Simulation summary

[GGA-PBEsol] tetragonal Pd9Ta2Te [P4/mmm], niobium incorporated on the tantalum sublattice, 1-in-4 replacement: density of states within about 0.4 eV of the Fermi level = 0.524 states/eV per atom
[GGA-PBEsol] orthorhombic AlCZr3 [Cmcm], sodium incorporated on the zirconium sublattice (15-fold site), 1-in-18 replacement: density of states within about 0.4 eV of the Fermi level = 0.683 states/eV per atom